We ran PET-OMAD-S (machine-learned potential) on ordered Hf0.25Ti0.75Si (Pmmm) (uniaxial strain ε = +2% along [010]) and found that its V/N is 15.1 Å^3/atom.

When NbSi6C7 (R3m) (-1% biaxial strain in the (0001) plane) is calculated with DFT (PBE), the calculated bandgap energy is 0.00 eV.

When NbVO4 (I-4m2) ((001) biaxial strain, ε = +0.5%) is calculated with DFT (PBE), the total magnetic moment per atom is 0.31 μB/atom.

We ran DFT (PBEsol) on SnHfO4 (Cmmm) ((010) biaxial strain, ε = -0.8%) and found that its static εr is 16.5.